First-principles data

amorphous phase of In-Ga-Zn-O with 2:1:1 cation stoichiometry, O atom (bonded to 3 In and 1 Ga; 2.55 Å from the defect) at an O vacancy holding one H (charge -1; as H on metal; the missing O was bonded to 1 In, 2 Ga and 1 Zn; nearest metals Ga at 1.6 Å, Ga at 1.6 Å, Zn at 2.1 Å, In at 2.1 Å and In at 3.7 Å); r²SCAN (remark: such values missed their lab check; a learned potential made the glass; it may ionize in a larger cell; metals trap two of the electrons, and in HSE06 such forms are almost never as stable as charge +1); oxygen-17 quadrupolar coupling C_Q: -1.85 MHz; quadrupolar asymmetry: 0.81
amorphous In-Zn mixed oxide with a molar In-to-Zn ratio of 5:1, O atom (bonded to 3 In; to 4 In without the defect; 2.07 Å from the defect) at interstitial H (charge -1; as a hydroxyl; nearest metals In at 2.5 Å, In at 2.5 Å, In at 2.6 Å, In at 2.9 Å and In at 2.9 Å); r²SCAN (remark: such values missed their lab check; a learned potential made the glass; the structure isn't a minimum in HSE06; it may ionize in a larger cell; metals trap two of the electrons, and in HSE06 such forms are almost never as stable as charge +1; includes a lasting rearrangement of the glass); oxygen-17 quadrupolar coupling C_Q: 5.65 MHz; quadrupolar asymmetry: 0.12
amorphous In-Ga mixed oxide with a molar In-to-Ga ratio of 2:1, O atom (bonded to 3 In and 1 Ga at 2.14 to 2.29 Å), no defects, quench #3; r²SCAN (remark: such values missed their lab check; a learned potential made the glass); oxygen-17 quadrupolar coupling C_Q: 2.88 MHz; quadrupolar asymmetry: 0.39
amorphous In-Zn mixed oxide with a molar In-to-Zn ratio of 2:1, O atom (bonded to 3 In; 3.64 Å from the defect) at an O vacancy with one H 2.5 Å away (charge -1; as H on metal; the missing O was bonded to 4 In; the metals nearest to the vacant site are In at 1.6 Å, In at 1.9 Å, In at 2.4 Å, In at 2.6 Å and Zn at 3.6 Å); LAK on r2SCAN geometries (remark: such values missed their lab check; a learned potential made the glass; it may ionize in a larger cell; metals trap two of the electrons, and in HSE06 such forms are almost never as stable as charge +1); oxygen-17 quadrupolar coupling C_Q: 5.02 MHz